| Crystal | Symmetry | Theory | Result |
|---|---|---|---|
| IrPtCl₇F | C2 | r2SCAN+rVV10 | average volume per atom 23.2 Å^3/atom |
| Ba–O pair in Al₂Ga₃₃In₁N₃₆ | - | VASP (HSE06 on PBE+U geometries) | Et − Ev 0.8968 eV; PL energy 1.89 eV; electron radiative capture coefficient 0.898 10⁻¹³ cm³/s |
| CdTi (001) | P4/nmm | PBE | vacuum work function 4.02 eV |
| PdBa₃O (112̄6) | R3̄c | r2SCAN+rVV10 | surface energy σ 0.53 J/m^2 |
| MoS2: monolayer MoS2 with 1 Mo and 2 S removed, structure 081b89 | - | Our DFT code (PBEsol) | E − E_initial -0.75 eV |
| VPd6Pt3 | Pm | r2SCAN | E_form -0.21 eV atom⁻¹ |
| Ge3SiO8 | C2/m | HSE06 | theoretical bandgap energy 4.44 eV |
| GaSe:Be ([Be] = 10^17.5 cm⁻³, growth temperature 600 °C, anion share 1) | - | Our DFT code (r2SCAN) | log10 of the p-type carrier density in 1/cm³ 16.73; acceptor ionization energy 0.178 eV; base-10 logarithm of the compensating charge per cubic centimeter 12.23; supersaturation expressed as a chemical potential difference 0.138 eV |
| NbTi₂AgS₆ | R3̄ | r2SCAN+rVV10 | net magnetization 0.00 Bohr magnetons per atom |
| PtReSc₂ | Fm3̄m | r2SCAN+rVV10 | net magnetization 0.00 Bohr magnetons per atom |
| monoclinic Li₂CO₃ | - | r2SCAN | net magnetization 0.00 Bohr magnetons per atom |
| Th₂Ge | I4/mcm | PBE | average volume per atom 27.9 Å^3/atom |